{"compound": "Ge2P2Te", "space_group": "P-3m1", "system": "ultrathin sheet, 1L", "method": "PBE+D3(BJ)", "enthalpy of formation [eV per atom]": 0.19}
{"compound": "TiVSiGe", "space_group": "Pmm2", "method": "LDA", "enthalpy of formation [eV per atom]": -0.37}